When BaAlInPo4 in P4222 is calculated with WC (remark: doubtful: it includes the strain energy of another functional's geometry), the total-energy difference E − E(ordered I222) is 2.020 meV per atom.
We ran HSE on RbKMgSnTe4 in P422 and found that its total-energy difference E − E(ordered I222) is 9.732 meV per atom.